DFT results

Formula & Case & Theory & Remark & Result \\
\hline
hydroxyl-covered wurtzite-type ZnO(0001) bearing 5.6 bridge-bonded OH groups per square nanometer & surface Zn atom (bonded to 5 O; 1.2 Å below the adsorbate-free surface's top heavy atom; one of 2 alike) beside intact adsorbed iPrOH, adsorbate coverage of 0.92 per nm² & r2SCAN ΔSCF on r2SCAN+rVV10 geometries & the slab has an unscreened polarization field; the slab's own field lowers the top's lines by roughly 0.2 eV against the substrate's; its calibration, in a metal, may not carry over; at best metastable, as a reacted form is lower; a bond of the surface opens & Zn 2p3/2 binding energy (referenced to the vacuum level of the adsorbate-free surface, calibrated to one measured line) 1024.08 eV \\
Mo(110) (clean surface) & Zn atom (bonded to 2 C, and to 4 Mo of the surface) of intact adsorbed ZnMe2, adsorbate coverage of 0.89 per nm² & PBEsol ΔSCF on r2SCAN+rVV10 geometries & its lab check passed, but had no case like this; its calibration, in a metal, may not carry over; at best metastable, as a reacted form is lower & BE(Zn 2p3/2) relative to the Fermi edge with single-line experimental calibration 1021.24 eV \\